Calculated properties

Task: estimate the hybrid DFT (HSE06) result for K$_2$AgAuH$_6$ (I4/mmm, #139).
Answer: formation energy from the elements -0.1 eV/atom

Task: estimate the DFT-PBEsol result for TaSn (P6/mmm, #191).
Answer: formation energy from the elements 0.0 eV/atom

Q: What does DFT (r2SCAN) give for ZrZnAl2 (P4/mmm)?
A: The formation energy from the elements is -0.5 eV/atom.

Q: What does PET-OMat-S (machine-learned potential) give for iron diantimonide (I4/mcm, #140)?
A: The formation energy from the elements is 0.2 eV/atom.
Measurements on FeSb2 (Pnnm) find a formation enthalpy of -0.0522 eV/atom (298 K).

Q: What does hybrid DFT (HSE06) give for La$_3$Bi$_2$S (Immm, #71)?
A: The formation energy from the elements is -1.6 eV/atom.

Task: estimate the OFR2 result for Sr$_4$Ir$_4$CdInSi$_2$ (I4mm, #107).
Answer: formation energy from the elements -0.5 eV/atom

Task: estimate the AM05 result for BaAg$_2$SiS$_4$ (I$\bar{4}$2m, #121).
Answer: formation energy from the elements -0.9 eV/atom

Task: estimate the HSE06+D3(BJ) result for Ta2Sn2S7Se (P3m1).
Answer: formation energy from the elements -0.8 eV/atom

Task: estimate the DFT (r2SCAN) result for Ba2SrW2O9 (R-3m).
Answer: formation energy from the elements -2.9 eV/atom

Q: What does LAK give for rubidium hexachlorotitanate (P$\bar{3}$m1, #164) (remark: doubtful: it includes the strain energy of another functional's geometry)?
A: The formation energy from the elements is -2.2 eV/atom.
As measured, Rb2TiCl6 (Fm-3m) has a formation enthalpy of -1767 kJ/mol.

Task: estimate the SOGGA result for Cd$_4$MgSeTe$_4$ (I$\bar{4}$m2, #119).
Answer: formation energy from the elements -0.4 eV/atom

Task: estimate the hybrid DFT (HSE06) result for Cu$_2$CdHfS$_2$Se$_2$ (Fmm2, #42).
Answer: formation energy from the elements -0.8 eV/atom

Task: estimate the WC result for MgCd$_2$Zn$_2$O$_5$ (Imm2, #44).
Answer: formation energy from the elements -1.5 eV/atom

Q: What does DFT-PBEsol give for GaP (P63/mmc)?
A: The formation energy from the elements is 0.0 eV/atom.
When GaP (zincblende, F-43m) is measured, the formation enthalpy is -102.5 kJ/mol, or -0.5312 eV/atom (300 K).

Q: What does DFT (LDA) give for Ga2BNP2 (Cm) (remark: doubtful: it includes the strain energy of another functional's geometry)?
A: The formation energy from the elements is -0.5 eV/atom.

Task: estimate the hybrid DFT (HSE06) result for RbMg$_4$P$_2$Bi (R$\bar{3}$m, #166).
Answer: formation energy from the elements -0.6 eV/atom